Zn11GeMo12O48 in C2, No. 5, ISPIN = 1; r2SCANh; calculated band gap Eg 0.4 eV
beta-rubidium carbonate in Pnma, No. 62; DFT-r2SCAN; crystal density 3.45 g/cc; formation energy with respect to competing phases -284 meV per atom; cohesive energy 4.82 eV/atom [measured: Rb2CO3 (P21/c): density = 3.47 g/cm³]
ScZr16Si7 in I422, No. 97; DFT-r2SCAN; shear elastic modulus 73 GPa; Young's modulus 183 GPa
K3In2Te4 in Pnnm, No. 58; r2SCAN+rVV10; crystal density 4.19 g/cc; formation energy with respect to competing phases 53 meV per atom; cohesive energy 2.90 eV/atom; N(EF) 0.15 per eV per atom
zinc silicate-IV; DFT-HSE06; formation energy from the elements -2.1 eV/atom [measured: Zn2SiO4 (R-3): formation enthalpy = -1636.7 kJ/mol (298 K)]
Sr2Sc2O5 in C2/m, No. 12, substitutional magnesium on the scandium site (Mg_Sc); r2SCAN, against HSE06's band edges; position of the defect's donor level below E_CBM 4.20 eV; ionisation energy of the defect's deepest level with respect to the closer band edge 1.06 eV; acceptor level above the VBM 1.06 eV
InAlP2 in P-4m2, Si on P's site; r2SCAN, against HSE06's band edges; position of the defect's donor level below E_CBM 2.20 eV; ionisation energy of the defect's deepest level with respect to the closer band edge 0.72 eV; depth of the impurity acceptor level above the top of the valence band 0.72 eV
Sc2WO6 in P42/mnm, No. 136; DFT-r2SCAN; shear elastic modulus 94 GPa; Young's modulus 244 GPa